At the HISS level, S on Si's site next to Sn on Si's site in diamond cubic Si (Fd-3m) (net spin 1 μB at charge +1 and 0 μB at charge 0) (remark: this method missed its lab check) shows a (+/0) charge transition level above the VBM of 1.24 eV and a (+/0) charge transition level below the CBM of 0.18 eV.
According to r2SCAN with HSE06 band edges, W on Al's site in ScAl7N8 (Cm) (an ordered alloy, on the 2a site with 4 N neighbours at a mean 1.91 Å) (remark: spin-orbit coupling matters here, and is left out; less sure for a partly filled d or f shell; the host's gap may be too narrow) has a (-/2-) charge transition level above the VBM of 4.86 eV and a (-/2-) charge transition level below the CBM of 0.49 eV.
At the DD-r2SCAN level, Li on C's site in C (Fd-3m) (in its lowest form at each charge) (remark: the spin is unsure) shows a (+/0) charge transition level above the VBM of 1.10 eV, a pressure coefficient of the (+1/0) transition level relative to the valence band maximum of 0 meV/GPa and a pressure coefficient of the energy separation from the (+1/0) level up to the CBM of 6 meV/GPa.
At the r2SCAN with HSE06 band edges level, a substitutional P impurity at the O site in zirconium(IV) oxide (#29) (at the 4a Wyckoff position with 3 Zr + 1 O neighbours, average distance 2.23 Å) (remark: the host's gap may be too narrow; this method missed its lab check) shows a (3+/+) charge transition level above the VBM of 2.83 eV, a (3+/+) charge transition level below the CBM of 2.67 eV, a (+/-) charge transition level above the VBM of 3.21 eV and a (+/-) charge transition level below the CBM of 2.29 eV.